DFT results

anti-aligned bilayer GeI2 under interlayer sliding (initial stacking AbC AcB, final stacking AbC BaC), stacking notation starts at the bottom, capitals mark anions by LDA (remark: not checked against measurements) → FK-model line energy of a shear stacking boundary 0.453 eV/nm, tensile domain wall energy (Frenkel-Kontorova model) 0.740 eV/nm, tensile domain wall thickness in the FK model 4.60 nm
AbBcBbA BcCaCcB to AbBcBbA CaAbAaC sliding transition of a parallel MoSi2N4 bilayer, out-of-plane pressure of 2 GPa, stacking labeled bottom to top, anions in uppercase by rev-vdW-DF2 (remark: not checked against measurements) → FK-model line energy of a shear stacking boundary 1.920 eV/nm, tensile domain wall energy (Frenkel-Kontorova model) 3.217 eV/nm, tensile domain wall thickness in the FK model 9.67 nm
an antiparallel bilayer of CdI2-type CaBr2 sliding from AbC AcB to AbC BaC stacking, sites lettered from the bottom, anions in capitals by r2SCAN+rVV10 (remark: not checked against measurements) → FK-model line energy of a shear stacking boundary 0.403 eV/nm, tensile domain wall energy (Frenkel-Kontorova model) 0.635 eV/nm, tensile domain wall thickness in the FK model 4.83 nm
AbbA BccB-to-AbbA CaaC sliding transition of a parallel GaSe-type AlTe bilayer, stacking notation starts at the bottom, capitals mark anions by rev-vdW-DF2 (remark: not checked against measurements; sensitive to the choice of valence shells) → FK-model line energy of a shear stacking boundary 0.675 eV/nm, tensile domain wall energy (Frenkel-Kontorova model) 1.090 eV/nm, tensile domain wall thickness in the FK model 6.37 nm